DFT results

DFT (PBEsol) run on 211 MAX phase Lu2SnC finished: average linear CTE at 300 K from full quasi-harmonic PBEsol calculations = 11.0 ×10⁻⁶ K⁻¹, proportion of the expansion from γ > 0 modes offset by γ < 0 modes at 300 K in PBEsol = 0.0 %
r2SCAN+rVV10 run on I1 P1 Pt1 (F-43m) finished: average volume per atom = 27.6 Å3/atom
a learned potential, on a structure that the potential relaxed and DFT didn't run on Pt1 Rb1 Tl1 (P63/mmc) finished: equilibrium volume V_0 from ML force field relaxation only (no DFT relaxation) = 30.89 Å3/atom, MLIP formation energy (MLIP-relaxed structure, no DFT relaxation) = 0.014 eV per atom, ML-potential decomposition energy (negative if stable, structure relaxed by the potential and not by DFT) = 141 meV/atom
r2SCAN, of the electrons alone, at long wavelengths run on Na3VS4 (I-43m) finished: refractive index n = 2.315, refractive index anisotropy (Δn) = 0.000